Crystal & Symmetry & Method & Result \\
\hline
Ca1 Li3 N3 V1 & R-3, rhombohedral & DFT (r2SCAN) & hole mass (in the ab plane) 27 m_e; hole mass (along c) 29 m_e \\
Cr1 F7 Pb2 & P2_1/c, monoclinic & r²SCAN+U & hole mass (at 12° from [10−1]) 4.0 m_e; hole mass (at 18° from [101]) 7.5 m_e; hole mass (along b) 11 m_e \\
I4 K1 O1 Ta1 & C2, monoclinic & r²SCAN+rVV10 & hole mass (along b) 0.34 m_e; hole mass (at 25° from [101]) 3.2 m_e; hole mass (at 8° from [10−1]) 6.9 m_e \\
C4 Co1 Hg1 N4 Se4 & I-4, tetragonal & DFT (r2SCAN) & hole mass (in the ab plane) 5.5 m_e; hole mass (along c) 3.4 m_e \\
C22H30N12O8Zn & P-1 & r²SCAN+rVV10 & hole mass (at 8° from a) 7.9 m_e; hole mass (at 12° from the normal to the ac plane) 25 m_e \\
MgZr(SO4)3 & R3c & DFT (r2SCAN) & hole mass (in the ab plane) 8.0 m_e; hole mass (along c) 12 m_e \\
H3 O7 U1 V1 & P2_1/c, monoclinic & r²SCAN+rVV10 & hole mass (along b) 2.6 m_e; hole mass (at 6° from a) 2.9 m_e; hole mass (at 6° from the normal to the ab plane) 8.6 m_e \\
KMoP2O7 & P21/c & r²SCAN+U & hole mass (at 12° from [101]) 40 m_e; hole mass (along b) 49 m_e \\
NiZr2S4 & Cm & DFT (r2SCAN) & hole mass (at 16° from [10−1]) 0.37 m_e; hole mass (along b) 0.39 m_e; hole mass (at 27° from [101]) 1.3 m_e \\
C8H18N2O9 & P2/c & r²SCAN+rVV10 & hole mass (along b) 21 m_e; hole mass (at 14° from c) 33 m_e \\
O8 P2 Pu1 Ra1 & C2/c, monoclinic & DFT (r2SCAN) & hole mass (at 3° from the normal to the ab plane) 17 m_e; hole mass (along b) 21 m_e \\
Ag1 B2 O4 & I-42d, tetragonal & DFT (r2SCAN) & hole mass (in the ab plane) 7.5 m_e; hole mass (along c) 2.7 m_e \\